Calculated properties

Crystal & Space group & System & Method & Result \\
\hline
RhNaCs2F6 & Fm-3m & (001) biaxial strain, ε = +4.5% & r2SCAN meta-GGA & lowest ω_opt(Γ) (< 0 if imaginary) 66.30 1/cm; average ε∞ 2.411; directionally averaged long-wavelength refractive index 1.553; optical birefringence (extraordinary minus ordinary) -0.006 \\
TiNbCu4Al2 & Pmm2 & - & SevenNet-l3i5 (machine-learned potential) & lowest ω_opt(Γ) (< 0 if imaginary) 85.97 1/cm \\